First-principles data

Compound; Symmetry; System; Functional; Remark; Result
Ag2In2SSe3; C2; -; DFT-PBEsol; -; "shear modulus (Hill average) 14.69 GPa; Young's modulus (Hill average) 40.36 GPa; highest zone-centre vibration of the computed cell 294.4 cm⁻¹; Poisson's ratio (Hill average) 0.373; longitudinal speed of sound in a polycrystal 3.595 km/s; transverse speed of sound in a polycrystal 1.616 km/s"
LaPd4In2; I4/mmm; -; M06-SX; -; density of states within about 0.4 eV of the Fermi level 0.304 states/eV per atom
Cr4Ru; -; (100)-oriented film, thickness ≈ 10 Å, indexed as {210} in the underlying cubic cell; DFT-PBEsol; -; "lattice constant a 2.837 Å; lattice constant b 6.409 Å; mean distance to the nearest neighbour 2.370 Å; height between the outermost atoms 8.482 Å"
AsP3; Cm; -; DFT (LDA); doubtful: it includes the strain energy of another functional's geometry; energy of formation 0.10 eV per atom